Calculated properties

We ran ωB97M-V//ωB97X-D3(BJ) on the gas-phase dissociative ionization e⁻ + MoCl3(NMe2) → MoCl3 + NMe2⁺ + 2 e⁻ (remark: not checked against measurements; a ground state's spin is unsure; the ion is taken intact, though it has a lower isomer) and found that its thermochemical threshold E_th(0 K) is 11.59 eV.
We ran r²SCAN+rVV10 on P42/nmc Hf0.5Zr0.5O2 containing 3.12 cation% La, 3.12 cation% Sc and compensating vacancies on 1.56% of O sites (fully relaxed, single Hf15Zr15LaScO63 SQS) (remark: the tetragonal cell is distorted, and is tetragonal only on average) and found that its volumetric mass density is 8.071 g/cm^3 and its effective polar phonon frequency ω_eff is 233 cm^-1.
We ran RPBE on a single O atom adsorbed on Cu(111) (remark: not checked against measurements) and found that its adsorption energy referenced to the isolated gas-phase atom (negative if bound) is -4.159 eV.
We ran rev-vdW-DF2//r²SCAN+rVV10 on SiI4 on H-terminated Si0.5Ge0.5(100)-(2×1), with one H per dimer atom (molecular adsorbate, areal density 0.82 nm⁻²) (remark: not checked against measurements; one random arrangement of the alloy) and found that its E_ad (negative values indicate attraction to the surface) is -0.46 eV.
When an O atom (bonded to 1 In and 3 Zn; 3.82 Å from the defect) at interstitial H (charge -1; as a hydroxyl; nearest metals Zn at 2.3 Å, Zn at 2.4 Å, Zn at 2.5 Å, Zn at 2.7 Å and Zn at 2.9 Å) in a-In-Zn-O (cation ratio In:Zn = 1:3) is calculated with LAK on r²SCAN geometries (remark: such values missed their lab check; a learned potential made the glass; it may ionize in a larger cell; metals trap two of the electrons, and in HSE06 such forms are almost never as stable as charge +1; includes a lasting rearrangement of the glass), the NQCC C_Q for ¹⁷O is -2.30 MHz.
We ran transition-state theory on optB88-vdW//r²SCAN+rVV10 on the reaction O-[C6H11]* + HfCp(NMe2)3 → O-Hf(C5H5)(NMe2)2* + [C6H11]NMe2 (HfCp(NMe2)3 = (cyclopentadienyl)tris(dimethylamido)hafnium) at a full inhibitor layer of 3-hexyne (bound by hexyne + H* → C6H11*; 2.5 per nm²) on amorphous HfO2 with 6.7 OH/nm² (cell footprint 1.19 nm², gas pressure set to 10 Pa) (remark: not checked against measurements; a higher saddle may lie on the way; an unconfirmed saddle; one patch of a glass that a learned potential made; the separated products may be too high; with estimated vibrations) and found that its log₁₀ of the net reaction rate per surface site (s⁻¹) at 150 °C, side reactions ignored is -24.6, its log₁₀ of the net reaction rate per surface site (s⁻¹) at 250 °C, side reactions ignored is -21.3 and its log₁₀ of the net reaction rate per surface site (s⁻¹) at 350 °C, side reactions ignored is -19.0.
When the gas-phase formation of WHCl5 and SiH3SiH2Cl from WCl6 and Si2H6 via ligand exchange is calculated with PBE0-D3(BJ)//ωB97X-D3(BJ) (remark: not checked against measurements), the 298 K reaction enthalpy is -1.3 kJ mol⁻¹.
We ran RPBE//r²SCAN+rVV10 on the reaction HCl(g) → HCl(surface, split or whole) on surface formed by adsorbing HCl on bare rutile SnO2(110) at an areal density of 4.7 nm⁻² (1.29 nm² surface cell) (remark: not checked against measurements; sensitive to the slab's thickness) and found that its mean ΔE_rxn from zero up to this coverage is -1.17 eV and its incremental reaction energy, averaged from 3.1 per nm² up to this coverage is -0.73 eV.
When the band of the bend of OH bonded to Si (one mode per cell) at the reacting site after the step O-H* + RuCp2 → O-Ru(C5H5)* + CpH on α-cristobalite SiO2(101) with a single-silanol density of 4.9 nm⁻² (cell area 1.6 nm²) is calculated with PBEsol (remark: not checked against measurements; the product may have lower forms; rough, from few k-points), the per-cell infrared absorption intensity summed over x and y in the surface plane is 23 km/mol.
We ran LAK on r²SCAN geometries on GaN (P63mc) with Si on 6.25% of the N sites (2.7×10²¹ cm⁻³) (periodic array of neutral dopants, at the undoped r2SCAN lattice, no spin-orbit coupling) (remark: not checked against measurements) and found that its doping-induced conduction band edge shift (aligned at the host cores) is 0.103 eV, its unfolded spectral weight of the conduction band minimum is 82 %, its Si share of the CB edge is 0.9 % and its CBM exchange splitting ΔE_ex (minority − majority) is 0.021 eV.
We ran optB88-vdW//rev-vdW-DF2 on the reaction CpH* → (Cp)* + H* on Sc/Si-terminated ScSi(010) (axes c < a < b) (remark: the same calculation in rev-vdW-DF2 missed its lab check) and found that its activation energy from the adsorbed reactant is 0.25 eV and its apparent activation energy relative to the gas-phase reactant is -1.23 eV.
We ran ωB97M-V/SMD//B3LYP-D4 on the aqueous cleavage of the Si-O bond of Si(OH)2-O in the ring Si(OH)2O(SiH2O) (a cluster model of strained SiO2) by HF with H3O⁺ (3 further explicit waters, etchant at 1 mol/L, its parts already together, associative path) (remark: this method missed its lab check) and found that its Gibbs energy of activation at 25 °C taken as the largest increase from the reactants or any preceding minimum is 35.9 kJ mol⁻¹ and its per-bond log10 TST rate (rate in s⁻¹) for 1 M preassociated etchant at T = 25 °C is 6.5.
We ran ωB97X-D3(BJ) on the reactant complex of the gas-phase ligand exchange Ir(EtCp)(chd) + AlH3 → IrH(chd) + AlH2(EtCp) (singlet; chd: 1,3-cyclohexadiene) and found that its S − S(separated reactants) at 298 K and 1 bar is -159.6 J/(mol K), its Ir···Al separation in the additional bonding contact between the reactants is 2.81 angstrom, its Mayer bond index of the additional Ir–Al bond joining the two reactants is 0.32 and its net charge of the first reactant fragment from Hirshfeld population analysis is 0.36 e.
When amorphous InGaZnO4 of low density (5.53 g/cm³) is calculated with HSE06 (remark: a learned potential made the glass), the In contribution to the CBM is 23 %, the Ga contribution to the CBM is 12 %, the Zn contribution to the CBM is 14 % and the O contribution to the CBM is 51 %.
We ran HSE06-D3(BJ)//r²SCAN+rVV10 on the reaction AsH3(g) + Cl* → AsH2* + HCl(g) (exchange with a surface group; the two bonds swap partners) at a surface Si atom on Cl-covered Si(110) (1.25 nm² cell) (remark: not checked against measurements; includes the strain of a crowded layer) and found that its reactant E_ad (negative for exothermic adsorption) is -0.20 eV and its energy of the separated products relative to the separated reactants is 0.29 eV.
When the stacking fault on (110) in WSi2 [I4/mmm] (with a shift of 1/4[1-11], under 2% tensile biaxial strain in the plane) is calculated with RPBE on r²SCAN geometries (remark: the same calculation in r2SCAN missed its lab check), the fault energy per unit area is 364 mJ/m².
When an O atom (bonded to 2 Ga and 1 Zn at 1.82 to 1.92 Å) in amorphous indium gallium zinc oxide with an atomic ratio of In:Ga:Zn = 2:1:2 (quenched sample no. 1, free of defects) is calculated with r²SCAN (remark: such values missed their lab check; a learned potential made the glass), the NQCC C_Q for ¹⁷O is 5.41 MHz and the electric field gradient asymmetry parameter is 0.28.
We ran r²SCAN on an O atom (bonded to 1 In, 1 Ga and 2 Zn; 3.17 Å from the defect) at an O vacancy holding one H (charge -1; as H on metal; the missing O was bonded to 1 In and 2 Zn; nearest metals Zn at 1.9 Å, Zn at 1.9 Å, In at 2.5 Å, Zn at 3.0 Å and Ga at 3.1 Å) in amorphous indium gallium zinc oxide with an atomic ratio of In:Ga:Zn = 1:1:4 (remark: not checked against measurements; a learned potential made the glass; metals trap two of the electrons, and in HSE06 such forms are almost never as stable as charge +1; includes a lasting rearrangement of the glass; without the cell's charged background, about 0.2 eV higher per unit of positive charge; with the core hole its sign may differ) and found that its initial-state O 1s binding energy relative to the average for oxygen in the defect-free film is 0.86 eV and its initial-state contribution to the O 1s binding energy shift, referenced to the same atom with no defect present is 0.12 eV.
We ran optB88-vdW//rev-vdW-DF2 on SiF3CH3 adsorbed on Si-terminated NbSi2(10-12) (remark: the same calculation in rev-vdW-DF2 missed its lab check on binding energies) and found that its adsorption Gibbs free energy ΔG_ads(T, p) at T = 200 °C and p = 10 Pa, harmonic approximation is 0.73 eV, its adsorption Gibbs free energy ΔG_ads(T, p) at T = 300 °C and p = 10 Pa, harmonic approximation is 0.95 eV and its adsorption Gibbs free energy ΔG_ads(T, p) at T = 400 °C and p = 10 Pa, harmonic approximation is 1.17 eV.
When an O atom (bonded to 3 Ga; 2.62 Å from the defect) at interstitial H (charge +1; as a hydroxyl; nearest metals Ga at 2.5 Å, Ga at 2.6 Å, Ga at 2.9 Å, Ga at 3.0 Å and Ga at 3.3 Å) in Ga2O3 in the amorphous state is calculated with HSE06 on r²SCAN geometries (remark: such values missed their lab check; a learned potential made the glass), the NQCC C_Q for ¹⁷O is 5.64 MHz.
We ran ωB97M-V//ωB97X-D3(BJ) on the gas-phase ligand exchange InCp + Al(CH3)3 → In(CH3) + Al(CH3)2Cp (remark: not checked against measurements; the saddle lies below the separated products; a lower saddle may exist) and found that its enthalpic barrier at 298 K from infinitely separated reactants along the singlet reaction path is 86.9 kJ mol⁻¹.
When an ordered monolayer of the phosphonic acid C10H6F17O3P (R-PO(OH)2 → RPO3H* + ½ H2, R = 1H,1H,2H,2H-perfluorodecyl) on clean Ta(110) is calculated with r²SCAN+rVV10 on rev-vdW-DF2 geometries (remark: not checked against measurements; a small difference, which magnifies errors), the ΔE_rxn per additional molecule for a coverage change from 2.61 to 3.26 nm⁻² (exothermic if negative) is -3.4 eV and the ΔE_rxn per additional molecule for a coverage change from 3.26 to 3.72 nm⁻² (exothermic if negative) is -3.8 eV.
We ran ωB97M-V//ωB97X-D3(BJ) on the gas-phase dissociation RhCp(OH2) → Rh(OH2) + Cp (remark: not checked against measurements; a ground state's spin is unsure) and found that its dissociation energy at 0 K is 3.29 eV.
We ran r²SCAN + a wind-force scattering model on the exchange of a solute Pt atom with a neighboring Ru vacancy in hexagonal Ru (ruthenium metal) [P6_3/mmc] (jump vector (0.33, 0.67, 0.5) in fractional coordinates, jump length 2.64 Å) (remark: this method missed its lab check; its sign is often wrong in transition metals) and found that its electron-wind coefficient K = Z*_wind ρ for current along the jump (negative for a push along the electron flow) is 25 uOhm cm, its K (= ρ·Z_wind, j ∥ c, negative along the electron flow) is 13 uOhm cm and its electron-wind coefficient K, wind effective charge times resistivity, for current perpendicular to c (negative for a force along the electron flow) is 49 uOhm cm.